DFT results

transition-state theory on optB88-vdW//r2SCAN+rVV10 (no better than guessing on published processes) gives the initial uptake of tetrakis(dimethylamido)hafnium after the inhibitor aniline (100 Pa; a full layer wherever it stays) on bare W(110) versus amorphous Si2N2O with 1.7 NH2, 3.4 OH and 3.4 NH per nm² (precursor partial pressure 10 Pa) (remark: r2SCAN+rVV10 missed its lab check on sticking probabilities; first steps on ideal surfaces, not a film's selectivity; one patch of a glass that a learned potential made; the slab has a lower form; this approach missed its lab check on selectivity; uptake on W(110) is rough) a log10 of the relative uptake rate on W(110) versus Si2N2O at 150 °C of -4.1, a log10 of the relative uptake rate on W(110) versus Si2N2O at 250 °C of -4.5 and a log10 of the relative uptake rate on W(110) versus Si2N2O at 350 °C of -3.4.

PBE0-D3(BJ) on r2SCAN+rVV10 geometries gives the reaction Si-H + HF → Si-F + H2 of one molecule with one Si-H bond in hydrogenated amorphous silicon carbonitride (a-SiCN:H, 21 at.% H, Si46N32C26H28 cell) (at one 1.49 Å bond picked as typical, with the attacked Si bonded to H at 1.49, N at 1.80, C at 1.88 and C at 1.96 Å, and the leaving H to 1 Si) (remark: the glass is a bond-switching model; this glass's gap and easiest reactions may be those of defects) a theoretical gamma-point energy gap of the simulation cell before exposure to the molecule of 3.17 eV, a theoretical supercell band gap at Γ with the unreacted molecule nearby of 3.06 eV, a theoretical supercell bandgap at the Γ point in the transition state of 2.89 eV and a theoretical product-state energy gap of the cell at the Gamma point of 3.18 eV.

r2SCAN with semicore states gives an O atom (bonded to 1 In and 3 Zn at 1.96 to 2.12 Å) in amorphous In-Zn oxide (In:Zn = 1:3) (defect-free, quenched sample 1) (remark: such values missed their lab check; a learned potential made the glass) a NQCC C_Q for ¹⁷O of 1.22 MHz.

B2GP-PLYP-D3(BJ)//ωB97X-D3(BJ) gives the gas-phase DEA channel TiF3(NH2) + e⁻ → TiF3⁻ + NH2 (remark: not checked against measurements) a thermochemical onset at 0 K of 2.64 eV.

CCSD(T)//ωB97X-D3(BJ) gives GaH3(NH3) → GaH3 + NH3 (gas phase) (remark: not checked against measurements) a dissociation energy at 0 K of 0.83 eV.

r2SCAN predicts that Si at the Σ11 (113)[1-10] symmetric tilt grain boundary of fcc Cu (substitutional at a Cu site 1.2 Å from the GB plane, one solute per 0.85 nm²) (remark: this method missed its lab check) has an energy of the segregated solute minus that of the solute on a substitutional site in bulk Cu of -0.08 eV.

HSE06 on r2SCAN geometries gives a Ga atom (bonded to 4 O; 3.10 Å from the defect) at interstitial H (charge -1; as H on metal; nearest metals In at 1.8 Å, In at 2.1 Å, Zn at 2.6 Å, Ga at 3.1 Å and In at 3.2 Å) in a-In–Ga–Zn–O with cation ratio In:Ga:Zn = 3:1:2 (remark: such values missed their lab check; a learned potential made the glass; usually not the lowest form at this charge) a ⁷¹Ga quadrupolar coupling constant C_Q of 12.1 MHz.

r2SCAN + T-matrix and Boltzmann transport predicts that interstitial Cu in wurtzite ZnO (space group P63mc) (charge +1, no free-carrier scattering, 1e20 defects/cm³) (remark: this method missed its lab check on dopants that give free carriers; the defect's scattering is probably a little low; the longest shear waves are probably too slow) has an average phonon-defect scattering rate at 0.5 THz due to force-constant changes only of 0.050 ns⁻¹ and an average phonon-defect scattering rate at 1 THz due to force-constant changes only of 0.73 ns⁻¹.

HSE06 on r2SCAN geometries predicts that a Zn atom (bonded to 4 O; 3.05 Å from the defect) at an O vacancy holding two H (charge +2; as one H on metal and a hydroxyl; the missing O was bonded to 2 Ga and 1 Zn; nearest metals Ga at 1.7 Å, Ga at 2.1 Å, Zn at 2.2 Å, Zn at 3.3 Å and Zn at 3.5 Å) in amorphous oxide of Ga and Zn in the atomic ratio 1:1 (remark: such values missed their lab check; a learned potential made the glass) has a ⁶⁷Zn quadrupole coupling constant (C_Q) of 32.8 MHz.

CCSD(T)//PBE0-D3(BJ) gives the gas-phase reaction Al(NMe2)3 + H2O → Al(NMe2)2(OH) + HNMe2 (remark: not checked against measurements) a reaction enthalpy ΔH_r at T = 298 K of -47.9 kJ/mol.

transition-state theory on optB88-vdW//r2SCAN+rVV10 (no better than guessing on published processes) predicts that the initial uptake of HfCl4 after the inhibitor pivalic acid (100 Pa; a layer with a one-molecule gap in each cell wherever it stays) on bare Cu(111) versus amorphous SiO2 with 4.1 OH per nm² (precursor at 10 Pa) (remark: r2SCAN+rVV10 missed its lab check on sticking probabilities; first steps on ideal surfaces, not a film's selectivity; one patch of a glass that a learned potential made; the slab has a lower form; this approach missed its lab check on selectivity; uptake on Cu(111) is rough; uptake on SiO2 may be too low) has a log10 of the relative uptake rate on Cu(111) versus SiO2 at 150 °C of 0.0 and a log10 of the relative uptake rate on Cu(111) versus SiO2 at 250 °C of 0.0.

B3LYP-D4/C-PCM gives the second transition state in the aqueous oxidation of the Ge-H bond of Ge(SiH3)F2-H (a cluster model of SiGe) by H2O2 (3 further explicit waters, etchant at 1 mol/L, multistep oxidation; at this point: H-O forms, Ge-H breaks and O-O breaks) a length of the Ge–H bond to the leaving group of 1.625 Å and a magnitude of the imaginary frequency ν‡ of 753 cm-1.

LAK predicts that Na2In (space group C2221) (r2SCAN structure, axes a < c < b) (remark: its Fermi surface is small, so slight doping could change this greatly) has a mean Fermi velocity v_F of 3.68 ×10⁵ m/s.

PBEsol gives monoclinic (P21/c) ZrO2 with Mg on 3.12% of the cation sites and compensating vacancies on 1.56% of the O sites (clamped to the polar phase's (001) plane at 0% biaxial strain, in its own lowest orientation, one quasi-random Zr31MgO63 cell) (remark: not checked against measurements) a short lattice constant of the pseudocubic cell of 5.049 Å, a b_pc (a_pc ≤ b_pc ≤ c_pc) of 5.248 Å and a longest pseudocubic lattice constant of 5.290 Å.

r2SCAN + Landauer transport predicts that the Σ37 (743)[-111] symmetric tilt grain boundary in bcc W (remark: this method missed its lab check; may depend on the cell's size; may not be converged) has a specific resistance (resistance × area) of 1.18 fΩ m², an electron reflection coefficient R (mean) of 49.7 % and an area-normalized Landauer conductance of 0.4200 ×10¹⁵ S/m².

r2SCAN on PBEsol geometries predicts that randomly distributed N vacancies in hafnium mononitride (space group No. 225) (defect-to-lattice-site ratio 12.0:100, corresponding to 24% of the nitrogen positions) has a rough proportion of the projected density of states (PDOS) at the Fermi energy due to hafnium of 88 % and a rough proportion of the projected density of states (PDOS) at the Fermi energy due to nitrogen of 12 %.